First-principles data

Task: estimate the PBEsol on HSE06 geometries result for the zinc-zinc pair (Zn_Ga–Zn_Ga) in InGaZnO4 (IGZO) (space group No. 10) (Ga and Zn ordered in rows, charge 0, spin 1, about C2h symmetry, nucleus: In with 6 O at 2.15 to 2.21 Å, 4.62 Å from the atom with the most spin, mean of 4 alike) (remark: a mean over unlike nuclei or directions; not a gapped ground state in this method).
Answer: C_Q(¹¹⁵In) 152 MHz and Voronoi spin population of the atom 0.000 electrons

Task: estimate the DD-PBE0 on HSE06 geometries result for the copper-nitrogen pair (Cu_i–N_O) in low quartz (silicon dioxide) (charge +2, spin 1, about C1 symmetry, nucleus: Si with 3 O at 1.57 to 1.64 Å and 1 N at 1.77 Å, 1.77 Å from the atom with the most spin, mean of 2 alike).
Answer: Voronoi spin population of the atom -0.001 electrons